First-principles data

HfCu3O5 (#5) by r2SCAN meta-GGA -> computed Eg (direct) 0.86 eV
Tl2NiGeO5 (P21) by r2SCAN+U -> formation energy -1.28 eV/atom
RbScO2 (R-3m) by r2SCAN+rVV10 -> formation energy -3.01 eV/atom
In2FeCuO5 (#187) by r2SCAN+U+rVV10 -> spin-spiral stabilization energy relative to the most stable collinear configuration 13.7 meV per magnetic atom, spin-spiral rotation angle per unit length 739 ° per nm, spin-spiral wavelength λ 5 Å, angular deviation δθ from collinearity for the nearest twisted spin pair in the magnetic spiral 60 degrees